DFT results

[HSE06 hybrid DFT] monoclinic HfO2 [P21/c], In on Hf's site next to Nb on Hf's site, charge -1, spin 1/2, about C1 symmetry: total hafnium spin population = 0.03 electrons, total indium spin population = 0.00 electrons, total niobium spin population = 0.77 electrons, total oxygen spin population = 0.19 electrons
[r2SCAN+rVV10] α-cristobalite SiO2(101) with 4.9 single silanols per nm², reaction Zn-O-H* + SiH(NMe2)3 → Zn-O-SiH(NMe2)2* + HNMe2 (next cycle's ligand exchange; following O-H* + ZnMe2 → O-ZnMe* + CH4 and then O-ZnMe* + H2O → O-Zn(OH)* + CH4; the grafted Zn is bonded to one O and one OH of the surface), 1.63 nm² cell (remark: this method missed its lab check on barriers; a higher saddle may lie on the way; other bonds change too; the barrier may be largely the molecule's release from another site; the reference surface relaxed to a lower form): barrier height ΔE‡ referenced to the adsorbed reactant state = 0.40 eV, overall ΔE‡ including the desorption step (greatest rise from any state to any that follows it) = 0.40 eV
[DD-PBE0 on HSE06 geometries] hafnon (HfSiO₄), P_Si–La_Hf pair, charge +1, spin 1/2, about C2v symmetry, nucleus: Hf with 8 O at 2.08 to 2.34 Å, 2.15 Å from the atom with the most spin, mean of 2 alike: N↑ − N↓ in the atom's Voronoi cell = -0.010 electrons
[harmonic transition-state theory on RPBE//rev-vdW-DF2] dissociation of adsorbed MoBr₄ into adsorbed MoBr₃ and Br on Al-precovered Mo(110) (14.3 Al atoms per nm²), supercell area of 1.12 nm² (remark: may be too fast, as any rise to the separated fragments isn't counted): reactive sticking coefficient at 300 °C (log10) = 0.0
[HSE06 hybrid DFT] wurtzite AlN [P63mc], Be on Al's site next to a vacancy of Al, in its lowest form at each charge (remark: the spin is unsure; the pair may not be bound; not checked against measurements): defect level E(-1/-2) − E_v, hydrostatic strain with ΔV/V₀ = -1.5% = 2.302 eV, defect level E(-1/-2) − E_v, hydrostatic strain with ΔV/V₀ = +1.5% = 2.256 eV, ε(-1/-2) − E_VBM at -2% biaxial (001) strain = 2.489 eV, ε(-1/-2) − E_VBM at +2% biaxial (001) strain = 2.030 eV, CTL (-1/-2) from the valence band edge at -1% strain, [100] uniaxial loading, most favourable orientation = 2.327 eV, CTL (-1/-2) from the valence band edge at +1% strain, [100] uniaxial loading, most favourable orientation = 2.235 eV
[r2SCAN+rVV10] CH3CH2SH on clean Nb(110), adsorbed as the whole molecule, 0.81 per square nanometre (remark: at best metastable, as a reacted form is lower in r2SCAN+rVV10): Q_Bader(adsorbate), net = -0.35 e, work function shift upon adsorption = -0.78 eV
[harmonic transition-state theory on optB88-vdW//rev-vdW-DF2] reaction tmm* → CH2CCH2* + CH2* on Al-terminated NiAl(100), tmm: trimethylenemethane (remark: the same calculation in rev-vdW-DF2 missed its lab check on barriers): log10 of the rate constant of the forward reaction in s⁻¹ at 200 °C = -6.9, log10 of the rate constant of the forward reaction in s⁻¹ at 300 °C = -3.3, log10 of the rate constant of the forward reaction in s⁻¹ at 400 °C = -0.8, base-10 logarithm of the per-site reverse rate constant in s⁻¹ at 300 °C and unit coverages = -3.2
[ωB97M-V/C-PCM//B3LYP-D4] Si–O bond cleavage in the silicon oxynitride cluster model Si(NH₂)(OH)₂-OSiH₃ by HF together with H₃O⁺ in aqueous solution, explicit solvation by 3 extra waters, 1 molar etchant in preassociated form, associative channel (remark: this method missed its lab check; the change with temperature is unreliable; probably overstates the barrier, as another protonated group would leave first): log10 of the per-bond transition state theory rate in s⁻¹ at 80 °C with 1 M preformed etchant complex = 8.7